{"compound": "In at the Σ3 (112)[1-10] symmetric tilt grain boundary in fcc Cu", "system": "substituting for Cu 1.1 Å from the boundary plane, one solute atom per 0.63 nm²", "method": "r2SCAN", "remark": "this method missed its lab check", "solute binding energy relative to a substitutional site in bulk Cu, negative if bound [eV]": -0.04}
{"compound": "Ag segregant at the Ta-terminated Cu(111)/WC-type TaN(0001) coincidence interface", "system": "one solute atom per 0.66 nm², matched at 4:3 surface cells, rotated by 30°, TaN strained by -0.6% and -0.6%", "method": "r2SCAN", "remark": "not checked against measurements; an idealized interface, with no sites tried inside the TaN", "segregation energy at the preferred site with respect to the substitutional position in bulk Cu (negative = exothermic) [eV]": -0.02}